Simulation summary

amorphous In-Zn oxide (In:Zn = 1:5), In atom (bonded to 5 O; 3.76 Å from the defect) at an O vacancy holding one H (charge -1; as H on metal; the missing O was bonded to 4 Zn; nearest metals Zn at 1.8 Å, Zn at 1.9 Å, Zn at 2.4 Å, Zn at 2.6 Å and Zn at 3.2 Å) / r²SCAN (remark: not checked against measurements; a learned potential made the glass; it may ionize in a larger cell; metals trap two of the electrons, and in HSE06 such forms are almost never as stable as charge +1; without the cell's charged background, about 0.2 eV higher per unit of positive charge; with the core hole its sign may differ) / initial-state In 1s binding-energy shift (relative to its element's mean in the defect-free film): -0.44 eV / initial-state In 1s binding-energy shift (relative to the same atom without the defect): 0.13 eV
amorphous In-Ga-Zn-O (In:Ga:Zn = 4:1:1), In atom (bonded to 5 O; to 6 O without the defect; 4.00 Å from the defect) at an O vacancy (charge +2; the missing O was bonded to 2 In and 1 Ga; nearest metals In at 2.1 Å, In at 2.2 Å, Ga at 2.2 Å, In at 3.2 Å and In at 3.9 Å) / r²SCAN (remark: not checked against measurements; a learned potential made the glass; without the cell's charged background, about 0.2 eV higher per unit of positive charge; with the core hole its sign may differ) / initial-state In 1s binding-energy shift (relative to its element's mean in the defect-free film): 0.10 eV / initial-state In 1s binding-energy shift (relative to the same atom without the defect): 0.30 eV
a-InGaZnO$_{4}$, In atom (bonded to 4 O; 3.73 Å from the defect) at an O vacancy (charge 0; the missing O was bonded to 2 In and 1 Ga; nearest metals Ga at 1.7 Å, In at 1.9 Å, In at 2.7 Å, In at 3.5 Å and In at 3.6 Å) / r²SCAN (remark: not checked against measurements; a learned potential made the glass; with the core hole its sign may differ) / initial-state In 1s binding-energy shift (relative to its element's mean in the defect-free film): 0.59 eV / initial-state In 1s binding-energy shift (relative to the same atom without the defect): -0.01 eV
amorphous In-Ga-Zn oxide (In:Ga:Zn = 3:1:2), In atom (bonded to 5 O and 1 H; to 6 O without the defect; 1.95 Å from the defect) at an O vacancy holding one H (charge +1; as H on metal; the missing O was bonded to 2 In and 2 Zn; nearest metals Zn at 1.9 Å, In at 2.1 Å, In at 2.9 Å, Zn at 3.1 Å and Ga at 3.1 Å) / r²SCAN (remark: not checked against measurements; a learned potential made the glass; without the cell's charged background, about 0.2 eV higher per unit of positive charge; with the core hole its sign may differ) / initial-state In 1s binding-energy shift (relative to its element's mean in the defect-free film): 0.07 eV / initial-state In 1s binding-energy shift (relative to the same atom without the defect): 0.18 eV
amorphous InGaO_x (In/Ga = 3/1), In atom (with a share of the trapped electrons; neighbours O at 2.10, 2.17, 2.20 and 2.47 Å; nearest metal In at 2.86 Å; 2.66 Å from the defect) at interstitial H (charge -1; as a hydroxyl; nearest metals Ga at 2.4 Å, Ga at 2.5 Å, In at 2.7 Å, Ga at 2.8 Å and In at 3.0 Å) / r²SCAN (remark: not checked against measurements; a learned potential made the glass; it may ionize in a larger cell; metals trap two of the electrons, and in HSE06 such forms are almost never as stable as charge +1; includes a lasting rearrangement of the glass; without the cell's charged background, about 0.2 eV higher per unit of positive charge; with the core hole its sign may differ) / initial-state In 1s binding-energy shift (relative to its element's mean in the defect-free film): 0.26 eV / initial-state In 1s binding-energy shift (relative to the same atom without the defect): 0.20 eV
amorphous In-Ga-Zn-O (In:Ga:Zn = 1:3:2), In atom (bonded to 5 O; 3.63 Å from the defect) at interstitial H (charge -1; as H on metal; nearest metals Zn at 1.6 Å, Ga at 1.8 Å, Zn at 2.8 Å, Zn at 2.9 Å and Ga at 2.9 Å) / r²SCAN (remark: not checked against measurements; a learned potential made the glass; usually not the lowest form at this charge; without the cell's charged background, about 0.2 eV higher per unit of positive charge; with the core hole its sign may differ) / initial-state In 1s binding-energy shift (relative to its element's mean in the defect-free film): -0.24 eV / initial-state In 1s binding-energy shift (relative to the same atom without the defect): -0.36 eV
a-In$_{2}$O$_{3}$, In atom (bonded to 4 O and 1 H; to 4 O without the defect; 2.10 Å from the defect) at an O vacancy holding two H (charge 0; as two H on metals; the missing O was bonded to 4 In; nearest metals In at 2.0 Å, In at 2.1 Å, In at 2.9 Å, In at 3.2 Å and In at 3.6 Å) / r²SCAN (remark: not checked against measurements; a learned potential made the glass; the structure isn't a minimum in HSE06; with the core hole its sign may differ) / initial-state In 1s binding-energy shift (relative to its element's mean in the defect-free film): 0.35 eV / initial-state In 1s binding-energy shift (relative to the same atom without the defect): 0.00 eV
amorphous In-Ga-Zn-O (In:Ga:Zn = 5:1:3), In atom (bonded to 6 O; 3.17 Å from the defect) at interstitial H (charge -1; as a hydroxyl; nearest metals Zn at 2.6 Å, In at 2.6 Å, Zn at 3.0 Å, In at 3.0 Å and In at 3.2 Å) / r²SCAN (remark: not checked against measurements; a learned potential made the glass; it may ionize in a larger cell; metals trap two of the electrons, and in HSE06 such forms are almost never as stable as charge +1; includes a lasting rearrangement of the glass; without the cell's charged background, about 0.2 eV higher per unit of positive charge; with the core hole its sign may differ) / initial-state In 1s binding-energy shift (relative to its element's mean in the defect-free film): -0.30 eV / initial-state In 1s binding-energy shift (relative to the same atom without the defect): -0.56 eV
amorphous In-Ga-Zn-O (In:Ga:Zn = 3:2:1), In atom (bonded to 5 O; 3.48 Å from the defect) at interstitial H (charge -1; as H on metal; nearest metals Ga at 1.6 Å, In at 2.5 Å, In at 2.7 Å, Ga at 3.2 Å and Ga at 3.3 Å) / r²SCAN (remark: not checked against measurements; a learned potential made the glass; usually not the lowest form at this charge; includes a lasting rearrangement of the glass; without the cell's charged background, about 0.2 eV higher per unit of positive charge; with the core hole its sign may differ) / initial-state In 1s binding-energy shift (relative to its element's mean in the defect-free film): 0.18 eV / initial-state In 1s binding-energy shift (relative to the same atom without the defect): 0.10 eV
amorphous In-Ga-Zn-O (In:Ga:Zn = 2:1:1), In atom (bonded to 5 O and 1 H; to 6 O without the defect; 2.18 Å from the defect) at an O vacancy holding one H (charge +1; as H on metal; the missing O was bonded to 3 In and 1 Zn; nearest metals In at 1.9 Å, In at 2.2 Å, In at 2.3 Å, Ga at 3.5 Å and Zn at 3.5 Å) / r²SCAN (remark: not checked against measurements; a learned potential made the glass; includes a lasting rearrangement of the glass; without the cell's charged background, about 0.2 eV higher per unit of positive charge; with the core hole its sign may differ) / initial-state In 1s binding-energy shift (relative to its element's mean in the defect-free film): 0.00 eV / initial-state In 1s binding-energy shift (relative to the same atom without the defect): 0.29 eV
amorphous In-Ga-Zn-O (In:Ga:Zn = 1:2:1), In atom (bonded to 5 O; 3.27 Å from the defect) at an O vacancy holding two H (charge +2; as one H on metal and a hydroxyl; the missing O was bonded to 1 In, 2 Ga and 1 Zn; nearest metals Zn at 1.8 Å, In at 2.0 Å, Ga at 2.4 Å, Ga at 2.8 Å and Ga at 3.2 Å) / r²SCAN (remark: not checked against measurements; a learned potential made the glass; includes a lasting rearrangement of the glass; without the cell's charged background, about 0.2 eV higher per unit of positive charge; with the core hole its sign may differ) / initial-state In 1s binding-energy shift (relative to its element's mean in the defect-free film): 0.05 eV / initial-state In 1s binding-energy shift (relative to the same atom without the defect): 0.05 eV
amorphous In-Ga oxide (In:Ga = 2:1), In atom (bonded to 6 O; 3.08 Å from the defect) at an O vacancy holding one H (charge +1; as H on metal; the missing O was bonded to 1 In and 2 Ga; nearest metals Ga at 2.1 Å, Ga at 2.5 Å, In at 3.1 Å, Ga at 3.2 Å and Ga at 3.6 Å) / r²SCAN (remark: not checked against measurements; a learned potential made the glass; without the cell's charged background, about 0.2 eV higher per unit of positive charge; with the core hole its sign may differ) / initial-state In 1s binding-energy shift (relative to its element's mean in the defect-free film): 0.18 eV / initial-state In 1s binding-energy shift (relative to the same atom without the defect): 0.05 eV
amorphous In-Ga-Zn-O (In:Ga:Zn = 2:1:2), In atom (bonded to 6 O; 3.45 Å from the defect) at interstitial H (charge -1; as a hydroxyl; nearest metals Zn at 2.3 Å, Zn at 2.4 Å, In at 2.5 Å, In at 2.7 Å and In at 3.3 Å) / r²SCAN (remark: not checked against measurements; a learned potential made the glass; metals trap two of the electrons, and in HSE06 such forms are almost never as stable as charge +1; includes a lasting rearrangement of the glass; without the cell's charged background, about 0.2 eV higher per unit of positive charge; with the core hole its sign may differ) / initial-state In 1s binding-energy shift (relative to its element's mean in the defect-free film): 0.29 eV / initial-state In 1s binding-energy shift (relative to the same atom without the defect): -0.13 eV
amorphous In-Ga-Zn oxide (In:Ga:Zn = 10:1:1), In atom (bonded to 5 O; 3.96 Å from the defect) at interstitial H (charge -1; as a hydroxyl; nearest metals Ga at 2.4 Å, In at 2.4 Å, Zn at 2.6 Å, In at 2.8 Å and In at 3.1 Å) / r²SCAN (remark: not checked against measurements; a learned potential made the glass; metals trap two of the electrons, and in HSE06 such forms are almost never as stable as charge +1; includes a lasting rearrangement of the glass; without the cell's charged background, about 0.2 eV higher per unit of positive charge; with the core hole its sign may differ) / initial-state In 1s binding-energy shift (relative to its element's mean in the defect-free film): 0.21 eV / initial-state In 1s binding-energy shift (relative to the same atom without the defect): 0.39 eV
amorphous InGaO_x (In/Ga = 1/2), In atom (bonded to 6 O; 2.66 Å from the defect) at interstitial H (charge -1; as a hydroxyl; nearest metals In at 2.6 Å, In at 2.7 Å, Ga at 2.9 Å, Ga at 3.0 Å and Ga at 3.2 Å) / r²SCAN (remark: not checked against measurements; a learned potential made the glass; metals trap two of the electrons, and in HSE06 such forms are almost never as stable as charge +1; includes a lasting rearrangement of the glass; without the cell's charged background, about 0.2 eV higher per unit of positive charge; with the core hole its sign may differ) / initial-state In 1s binding-energy shift (relative to its element's mean in the defect-free film): 0.38 eV / initial-state In 1s binding-energy shift (relative to the same atom without the defect): -0.14 eV
amorphous In-Ga-Zn-O (In:Ga:Zn = 4:2:3), In atom (bonded to 5 O; 2.10 Å from the defect) at an O vacancy (charge +2; the missing O was bonded to 2 In, 1 Ga and 1 Zn; nearest metals Ga at 2.0 Å, In at 2.1 Å, In at 2.5 Å, Zn at 2.6 Å and Zn at 3.2 Å) / r²SCAN (remark: not checked against measurements; a learned potential made the glass; without the cell's charged background, about 0.2 eV higher per unit of positive charge; with the core hole its sign may differ) / initial-state In 1s binding-energy shift (relative to its element's mean in the defect-free film): -0.04 eV / initial-state In 1s binding-energy shift (relative to the same atom without the defect): 0.11 eV
amorphous In-Ga-Zn-O (In:Ga:Zn = 2:1:3), In atom (bonded to 6 O; 2.74 Å from the defect) (the higher in shift of 2 such) at interstitial H (charge -1; as a hydroxyl; nearest metals Zn at 2.4 Å, Ga at 2.5 Å, In at 2.7 Å, In at 2.7 Å and In at 2.7 Å) / r²SCAN (remark: not checked against measurements; a learned potential made the glass; metals trap two of the electrons, and in HSE06 such forms are almost never as stable as charge +1; includes a lasting rearrangement of the glass; without the cell's charged background, about 0.2 eV higher per unit of positive charge; with the core hole its sign may differ) / initial-state In 1s binding-energy shift (relative to its element's mean in the defect-free film): 0.09 eV / initial-state In 1s binding-energy shift (relative to the same atom without the defect): -0.11 eV
amorphous In-Ga-Zn-O (In:Ga:Zn = 3:1:1), In atom (bonded to 5 O; to 6 O without the defect; 2.65 Å from the defect) at an O vacancy (charge +2; the missing O was bonded to 4 In; nearest metals In at 2.4 Å, Ga at 2.4 Å, In at 2.6 Å, In at 2.7 Å and In at 2.7 Å) / r²SCAN (remark: not checked against measurements; a learned potential made the glass; the structure isn't a minimum in HSE06; without the cell's charged background, about 0.2 eV higher per unit of positive charge; with the core hole its sign may differ) / initial-state In 1s binding-energy shift (relative to its element's mean in the defect-free film): 0.13 eV / initial-state In 1s binding-energy shift (relative to the same atom without the defect): 0.29 eV
amorphous InZnO_x (In/Zn = 1/1), In atom (with a share of the trapped electrons; neighbours O at 2.15, 2.17, 2.28 and 2.40 Å; nearest metal In at 2.83 Å; 1.9 Å from the defect) at an O vacancy (charge 0; the missing O was bonded to 3 In; nearest metals In at 1.8 Å, In at 1.9 Å, In at 2.7 Å, Zn at 3.0 Å and Zn at 3.3 Å) / r²SCAN (remark: not checked against measurements; a learned potential made the glass; with the core hole its sign may differ) / initial-state In 1s binding-energy shift (relative to its element's mean in the defect-free film): 0.69 eV / initial-state In 1s binding-energy shift (relative to the same atom without the defect): 0.22 eV
amorphous InZnO_x (In/Zn = 1/3), In atom (bonded to 5 O; 2.09 Å from the defect) at an O vacancy holding one H (charge +1; as H on metal; the missing O was bonded to 1 In and 3 Zn; nearest metals Zn at 1.7 Å, In at 2.1 Å, Zn at 2.2 Å, Zn at 2.5 Å and Zn at 3.1 Å) / r²SCAN (remark: not checked against measurements; a learned potential made the glass; without the cell's charged background, about 0.2 eV higher per unit of positive charge; with the core hole its sign may differ) / initial-state In 1s binding-energy shift (relative to its element's mean in the defect-free film): 0.38 eV / initial-state In 1s binding-energy shift (relative to the same atom without the defect): 0.28 eV
amorphous In-Ga-Zn oxide (In:Ga:Zn = 5:1:6), In atom (bonded to 6 O; 2.56 Å from the defect) at interstitial H (charge -1; as a hydroxyl; nearest metals In at 2.5 Å, In at 2.6 Å, Zn at 2.6 Å, Zn at 2.7 Å and In at 2.9 Å) / r²SCAN (remark: not checked against measurements; a learned potential made the glass; it may ionize in a larger cell; metals trap two of the electrons, and in HSE06 such forms are almost never as stable as charge +1; includes a lasting rearrangement of the glass; without the cell's charged background, about 0.2 eV higher per unit of positive charge; with the core hole its sign may differ) / initial-state In 1s binding-energy shift (relative to its element's mean in the defect-free film): 0.00 eV / initial-state In 1s binding-energy shift (relative to the same atom without the defect): 0.19 eV